Calculated properties

With r²SCAN+rVV10 shifted to the HSE06 gap, we obtain for W$_{2}$MoTe$_{4}$Se$_{2}$ (#156) a long-wavelength refractive index of 3.70, an optical permittivity ε$_{opt}$ of 13.7, a refractive index at a wavelength of 589 nm of 4.41, a long-wavelength birefringence of 0.804, a birefringence at a wavelength of 589 nm of 1.205 and a direct absorption onset at α = 1 μm⁻¹ of 1.45 eV.

Calculations on ordered Mg$_{0.5}$Hg$_{0.5}$F$_{3}$ (#148) with r²SCAN shifted to the HSE06 gap yield a long-wavelength refractive index of 1.95, an optical permittivity ε$_{opt}$ of 3.81, a refractive index at a wavelength of 589 nm of 2.15, a long-wavelength birefringence of 0.040, a birefringence at a wavelength of 589 nm of 0.059 and a direct absorption onset at α = 1 μm⁻¹ of 2.96 eV.

With r²SCAN+U shifted to the HSE06 gap, we obtain for BaV$_{6}$O$_{11}$ (#63) a long-wavelength refractive index of 2.83, an optical permittivity ε$_{opt}$ of 8.00, a refractive index at a wavelength of 589 nm of 2.66, a long-wavelength birefringence of 0.280, a birefringence at a wavelength of 589 nm of 0.393 and a direct absorption onset at α = 1 μm⁻¹ of 1.48 eV.

Calculations on NaLi$_{2}$Tl$_{3}$Br$_{6}$ (#12) with r²SCAN+rVV10 shifted to the HSE06 gap yield a long-wavelength refractive index of 2.06, an optical permittivity ε$_{opt}$ of 4.23, a refractive index at a wavelength of 589 nm of 2.14, a long-wavelength birefringence of 0.106, a birefringence at a wavelength of 589 nm of 0.126 and an Abbe coefficient of 18.

Calculations on Ca2TiGeO6 (P4/mmm) with r²SCAN shifted to the HSE06 gap yield a long-wavelength refractive index of 2.06, an optical permittivity ε$_{opt}$ of 4.23, a refractive index at a wavelength of 589 nm of 2.11, a long-wavelength birefringence of 0.004, a birefringence at a wavelength of 589 nm of 0.004 and an Abbe coefficient of 29.

With r²SCAN shifted to the HSE06 gap+SOC, we obtain for K$_{3}$ScU$_{2}$O$_{9}$ (#164) a long-wavelength refractive index of 2.03, an optical permittivity ε$_{opt}$ of 4.12, a refractive index at a wavelength of 589 nm of 2.10, a long-wavelength birefringence of 0.012, a birefringence at a wavelength of 589 nm of 0.016 and an Abbe coefficient of 21.

With r²SCAN+U shifted to the HSE06 gap, we obtain for RbNa2CeF6 (R3) a long-wavelength refractive index of 1.42, an optical permittivity ε$_{opt}$ of 2.02, a refractive index at a wavelength of 589 nm of 1.43, a long-wavelength birefringence of 0.005, a birefringence at a wavelength of 589 nm of 0.005 and an Abbe coefficient of 89.

With r²SCAN+U shifted to the HSE06 gap, we obtain for Cs$_{2}$MnSiO$_{4}$ (#36) a long-wavelength refractive index of 1.70, an optical permittivity ε$_{opt}$ of 2.88, a refractive index at a wavelength of 589 nm of 1.72, a long-wavelength birefringence of 0.010, a birefringence at a wavelength of 589 nm of 0.010 and an Abbe coefficient of 45.